DFT results

With rev-vdW-DF2, we obtain for the band of the umbrella of CH3 bonded to C (one mode per cell) at the reacting site before the step O-H* + O-Si(nPr)Cl2* → (O)2Si(nPr)Cl* + HCl (earlier: Si(nPr)Cl3 binds at O-H and loses Cl as HCl) on amorphous SiO2 with 4.1 OH per nm² (1.5 nm² cell) (remark: not checked against measurements; one small patch, and a learned potential made the glass) an infrared intensity (per cell, field normal to the surface) of 0.0 km/mol.